Formula  System  Functional  Remark  Result
amorphous gallium-zinc oxide (1:5 Ga:Zn)  78 O atoms, no defects, quench #3  r2SCAN  not checked against measurements; a learned potential made the glass  site-averaged O 1s binding energy shift ΔEB without final-state effects for the 3 atoms with a first coordination shell of 2 Ga and 1 Zn, relative to the overall O average 0.16 eV; site-averaged O 1s binding energy shift ΔEB without final-state effects for the 8 atoms with a first coordination shell of 1 Ga and 2 Zn, relative to the overall O average -0.37 eV; site-averaged O 1s binding energy shift ΔEB without final-state effects for the 28 atoms with a first coordination shell of 1 Ga and 3 Zn, relative to the overall O average 0.19 eV; initial-state O 1s core-electron binding energy (CEBE) relative to the mean of all O atoms, averaged across the 4 with bonds to 3 Zn -0.66 eV; initial-state O 1s core-electron binding energy (CEBE) relative to the mean of all O atoms, averaged across the 30 with bonds to 4 Zn -0.05 eV
amorphous indium-gallium oxide (1:5 In:Ga)  13 non-hydroxyl O atoms (those within 4 Å of the defect) at interstitial H (charge -1; as a hydroxyl; nearest metals Ga at 2.3 Å, Ga at 2.6 Å, In at 2.7 Å, Ga at 2.8 Å and Ga at 3.1 Å)  r2SCAN  not checked against measurements; a learned potential made the glass; metals trap two of the electrons, and in HSE06 such forms are almost never as stable as charge +1; without the cell's charged background, about 0.2 eV higher per unit of positive charge  average initial-state O 1s BE shift vs. the same atoms in the defect-free cell -0.04 eV
amorphous Ga-Zn oxide (Ga:Zn = 2:1)  13 O atoms (those within 4 Å of the defect) at an O vacancy holding one H (charge -1; as H on metal; the missing O was bonded to 2 Ga and 1 Zn; nearest metals Ga at 1.7 Å, Zn at 2.0 Å, Ga at 2.5 Å, Zn at 3.0 Å and Ga at 3.1 Å)  r2SCAN  not checked against measurements; a learned potential made the glass; metals trap two of the electrons; without the cell's charged background, about 0.2 eV higher per unit of positive charge  average initial-state O 1s BE shift vs. the same atoms in the defect-free cell -0.12 eV
In-Ga-Zn oxide (amorphous, 5:1:6 metal atomic ratio)  11 non-hydroxyl O atoms (those within 4 Å of the defect) at interstitial H (charge +1; as a hydroxyl; nearest metals Zn at 2.4 Å, Zn at 2.4 Å, In at 2.6 Å, Ga at 2.7 Å and In at 2.9 Å)  r2SCAN  not checked against measurements; a learned potential made the glass; without the cell's charged background, about 0.2 eV higher per unit of positive charge  average initial-state O 1s BE shift vs. the same atoms in the defect-free cell 0.09 eV
amorphous indium-zinc oxide (1:5 In:Zn)  11 O atoms (those within 4 Å of the defect) at an O vacancy (charge 0; the missing O was bonded to 4 Zn; nearest metals Zn at 1.6 Å, Zn at 1.7 Å, Zn at 1.8 Å, Zn at 2.0 Å and Zn at 3.4 Å)  r2SCAN  not checked against measurements; a learned potential made the glass  average initial-state O 1s BE shift vs. the same atoms in the defect-free cell -0.01 eV
amorphous indium-gallium oxide (1:2 In:Ga)  14 O atoms (those within 4 Å of the defect) at interstitial H (charge -1; as H on metal; nearest metals In at 1.9 Å, In at 2.0 Å, Ga at 3.2 Å, Ga at 3.2 Å and In at 3.5 Å)  r2SCAN  not checked against measurements; a learned potential made the glass; usually not the lowest form at this charge; includes a lasting rearrangement of the glass; without the cell's charged background, about 0.2 eV higher per unit of positive charge  average initial-state O 1s BE shift vs. the same atoms in the defect-free cell 0.09 eV
amorphous Ga-Zn oxide (Ga:Zn = 5:1)  11 O atoms (those within 4 Å of the defect) at interstitial H (charge -1; as H on metal; nearest metals Ga at 1.5 Å, Zn at 2.1 Å, Ga at 2.5 Å, Ga at 2.8 Å and Ga at 2.9 Å)  r2SCAN  not checked against measurements; a learned potential made the glass; usually not the lowest form at this charge; without the cell's charged background, about 0.2 eV higher per unit of positive charge  average initial-state O 1s BE shift vs. the same atoms in the defect-free cell 0.10 eV
amorphous In-Ga-Zn oxide (In:Ga:Zn = 1:1:4)  12 non-hydroxyl O atoms (those within 4 Å of the defect) at interstitial H (charge -1; as a hydroxyl; nearest metals Ga at 2.5 Å, Zn at 2.6 Å, Zn at 2.6 Å, Zn at 2.9 Å and Ga at 2.9 Å)  r2SCAN  not checked against measurements; a learned potential made the glass; it may ionize in a larger cell; metals trap two of the electrons, and in HSE06 such forms are almost never as stable as charge +1; without the cell's charged background, about 0.2 eV higher per unit of positive charge  average initial-state O 1s BE shift vs. the same atoms in the defect-free cell -0.10 eV
amorphous indium-gallium oxide (2:1 In:Ga)  11 non-hydroxyl O atoms (those within 4 Å of the defect) at interstitial H (charge +1; as a hydroxyl; nearest metals Ga at 2.6 Å, In at 2.7 Å, In at 2.8 Å, In at 2.8 Å and Ga at 3.1 Å)  r2SCAN  not checked against measurements; a learned potential made the glass; without the cell's charged background, about 0.2 eV higher per unit of positive charge  average initial-state O 1s BE shift vs. the same atoms in the defect-free cell 0.15 eV
In-Ga-Zn oxide (amorphous, 2:3:1 metal atomic ratio)  11 O atoms (those within 4 Å of the defect) at an O vacancy (charge 0; the missing O was bonded to 2 In, 1 Ga and 1 Zn; nearest metals Zn at 1.6 Å, Ga at 1.7 Å, In at 2.4 Å, In at 2.6 Å and In at 3.5 Å)  r2SCAN  not checked against measurements; a learned potential made the glass  average initial-state O 1s BE shift vs. the same atoms in the defect-free cell 0.05 eV
amorphous indium-zinc oxide (2:1 In:Zn)  96 O atoms, no defects, quench #3  r2SCAN  not checked against measurements; a learned potential made the glass  site-averaged O 1s binding energy shift ΔEB without final-state effects for the 9 atoms with a first coordination shell of 2 In and 1 Zn, relative to the overall O average -0.21 eV; site-averaged O 1s binding energy shift ΔEB without final-state effects for the 14 atoms with a first coordination shell of 2 In and 2 Zn, relative to the overall O average 0.15 eV; initial-state O 1s core-electron binding energy (CEBE) relative to the mean of all O atoms, averaged across the 11 with bonds to 3 In -0.39 eV; site-averaged O 1s binding energy shift ΔEB without final-state effects for the 32 atoms with a first coordination shell of 3 In and 1 Zn, relative to the overall O average 0.10 eV; initial-state O 1s core-electron binding energy (CEBE) relative to the mean of all O atoms, averaged across the 20 with bonds to 4 In 0.06 eV; site-averaged O 1s binding energy shift ΔEB without final-state effects for the 3 atoms with a first coordination shell of 1 In and 2 Zn, relative to the overall O average -0.29 eV
amorphous Ga-Zn oxide (Ga:Zn = 1:2)  15 O atoms (those within 4 Å of the defect) at an O vacancy holding two H (charge 0; as two H on metals; the missing O was bonded to 1 Ga and 3 Zn; nearest metals Zn at 2.0 Å, Ga at 2.2 Å, Zn at 2.3 Å, Zn at 2.3 Å and Ga at 3.3 Å)  r2SCAN  not checked against measurements; a learned potential made the glass  average initial-state O 1s BE shift vs. the same atoms in the defect-free cell -0.01 eV
In-Ga-Zn oxide (amorphous, 10:1:1 metal atomic ratio)  11 O atoms (those within 4 Å of the defect) at an O vacancy (charge 0; the missing O was bonded to 2 In and 1 Ga; nearest metals In at 1.7 Å, Ga at 1.8 Å, In at 2.6 Å, Zn at 3.7 Å and Ga at 3.8 Å)  r2SCAN  not checked against measurements; a learned potential made the glass  average initial-state O 1s BE shift vs. the same atoms in the defect-free cell 0.02 eV
In-Ga-Zn oxide (amorphous, 3:1:1 metal atomic ratio)  98 O atoms, no defects, quench #5  r2SCAN  not checked against measurements; a learned potential made the glass  site-averaged O 1s binding energy shift ΔEB without final-state effects for the 11 atoms with a first coordination shell of 3 In and 1 Ga, relative to the overall O average 0.14 eV; site-averaged O 1s binding energy shift ΔEB without final-state effects for the 15 atoms with a first coordination shell of 3 In and 1 Zn, relative to the overall O average 0.06 eV; initial-state O 1s core-electron binding energy (CEBE) relative to the mean of all O atoms, averaged across the 5 with bonds to 4 In 0.13 eV; site-averaged O 1s binding energy shift ΔEB without final-state effects for the 4 atoms with a first coordination shell of 1 In and 2 Ga, relative to the overall O average -0.20 eV; mean initial-state O 1s BE shift from the all-site mean for the 3 sites with 1 In, 1 Ga and 1 Zn nearest neighbours -0.16 eV; mean initial-state O 1s BE shift from the all-site mean for the 4 sites with 1 In, 1 Ga and 2 Zn nearest neighbours 0.31 eV
amorphous In-Ga-Zn oxide (In:Ga:Zn = 3:1:2)  17 O atoms (those within 4 Å of the defect) at an O vacancy with one H 2.8 Å away (charge -1; as H on metal; the missing O was bonded to 1 In, 1 Ga and 2 Zn; the metals nearest to the vacant site are Ga at 1.5 Å, In at 1.8 Å, Zn at 2.7 Å, Zn at 2.9 Å and Zn at 3.0 Å)  r2SCAN  not checked against measurements; a learned potential made the glass; it may ionize in a larger cell; metals trap two of the electrons, and in HSE06 such forms are almost never as stable as charge +1; without the cell's charged background, about 0.2 eV higher per unit of positive charge  average initial-state O 1s BE shift vs. the same atoms in the defect-free cell -0.16 eV
amorphous In-Ga-Zn oxide (In:Ga:Zn = 1:4:1)  12 non-hydroxyl O atoms (those within 4 Å of the defect) at interstitial H (charge -1; as a hydroxyl; nearest metals Zn at 2.4 Å, Ga at 2.4 Å, Ga at 2.4 Å, Ga at 2.5 Å and Ga at 2.7 Å)  r2SCAN  not checked against measurements; a learned potential made the glass; metals trap two of the electrons, and in HSE06 such forms are almost never as stable as charge +1; includes a lasting rearrangement of the glass; without the cell's charged background, about 0.2 eV higher per unit of positive charge  average initial-state O 1s BE shift vs. the same atoms in the defect-free cell -0.20 eV
amorphous In-Ga-Zn oxide (In:Ga:Zn = 1:3:2)  12 O atoms (those within 4 Å of the defect) at interstitial H (charge -1; as H on metal; nearest metals Ga at 1.8 Å, In at 1.9 Å, Ga at 3.1 Å, Ga at 3.3 Å and Ga at 3.3 Å)  r2SCAN  not checked against measurements; a learned potential made the glass; usually not the lowest form at this charge; includes a lasting rearrangement of the glass; without the cell's charged background, about 0.2 eV higher per unit of positive charge  average initial-state O 1s BE shift vs. the same atoms in the defect-free cell -0.06 eV
TaN(001)–amorphous Al2O3–TaN(001) junction  model's 68 O atoms bonded to three Al in the amorphous Al2O3 in a stack  PBEsol on r²SCAN geometries  atoms' shifts narrowly missed their lab check; one small model of the interface; the stack has a lower, rebuilt form; the shift's zero is unsure by a few tenths of an eV  average initial-state contribution to the O 1s binding-energy shift, measured from the mean line 3 to 5.5 Å into the amorphous Al2O3 from the metal 0.06 eV; O 1s ΔBE (initial state, min) vs. the a-Al2O3 average at 3–5.5 Å from the metal -0.74 eV; maximum initial-state O 1s core-level shift relative to the mean line in amorphous Al2O3 3 to 5.5 Å from the metal 1.10 eV
amorphous HfO2 on amorphous InGaZn4O7  model's 4 O atoms bonded to two Hf and two Zn in the amorphous HfO2 in a stack  PBEsol on HSE06 geometries  atoms' shifts narrowly missed their lab check; one small model of the interface  mean initial-state O 1s binding energy shift relative to the average in the amorphous HfO2 interior 0.30 eV; min. initial-state O 1s CLS (vs. a-HfO2 interior average) 0.13 eV; highest initial-state O 1s CLS from the average line in the interior of the amorphous HfO2 0.53 eV
In-Ga-Zn oxide (amorphous, 2:1:3 metal atomic ratio)  12 O atoms (those within 4 Å of the defect) at an O vacancy holding one H (charge +1; as H on metal; the missing O was bonded to 2 In and 2 Zn; nearest metals Zn at 1.8 Å, In at 2.0 Å, In at 2.5 Å, Zn at 2.7 Å and In at 3.5 Å)  r2SCAN  not checked against measurements; a learned potential made the glass; without the cell's charged background, about 0.2 eV higher per unit of positive charge  average initial-state O 1s BE shift vs. the same atoms in the defect-free cell 0.18 eV
In-Ga-Zn oxide (amorphous, 1:3:6 metal atomic ratio)  11 O atoms (those within 4 Å of the defect) at interstitial H (charge -1; as H on metal; nearest metals Zn at 1.7 Å, Ga at 1.9 Å, Zn at 2.1 Å, Ga at 2.4 Å and Zn at 2.9 Å)  r2SCAN  not checked against measurements; a learned potential made the glass; usually not the lowest form at this charge; without the cell's charged background, about 0.2 eV higher per unit of positive charge  average initial-state O 1s BE shift vs. the same atoms in the defect-free cell -0.12 eV
In2O3 (amorphous)  12 O atoms (those within 4 Å of the defect) at interstitial H (charge -1; as H on metal; nearest metals In at 1.8 Å, In at 2.0 Å, In at 3.1 Å, In at 3.2 Å and In at 3.2 Å)  r2SCAN  not checked against measurements; a learned potential made the glass; usually not the lowest form at this charge; without the cell's charged background, about 0.2 eV higher per unit of positive charge  average initial-state O 1s BE shift vs. the same atoms in the defect-free cell -0.18 eV
amorphous In-Ga-Zn oxide (In:Ga:Zn = 1:2:1)  15 O atoms (those within 4 Å of the defect) at an O vacancy holding one H (charge -1; as H on metal; the missing O was bonded to 1 In, 1 Ga and 1 Zn; nearest metals Ga at 1.6 Å, Zn at 1.7 Å, In at 2.5 Å, Zn at 3.2 Å and Ga at 3.2 Å)  r2SCAN  not checked against measurements; a learned potential made the glass; metals trap two of the electrons, and in HSE06 such forms are almost never as stable as charge +1; without the cell's charged background, about 0.2 eV higher per unit of positive charge  average initial-state O 1s BE shift vs. the same atoms in the defect-free cell -0.26 eV
amorphous In-Zn oxide (In:Zn = 1:2)  21 non-hydroxyl O atoms (those within 4 Å of the defect) at an O vacancy holding two H (charge +2; as one H on metal and a hydroxyl; the missing O was bonded to 2 In and 2 Zn; nearest metals Zn at 1.9 Å, In at 2.4 Å, Zn at 2.7 Å, In at 2.7 Å and Zn at 3.1 Å)  r2SCAN  not checked against measurements; a learned potential made the glass; without the cell's charged background, about 0.2 eV higher per unit of positive charge  average initial-state O 1s BE shift vs. the same atoms in the defect-free cell 0.13 eV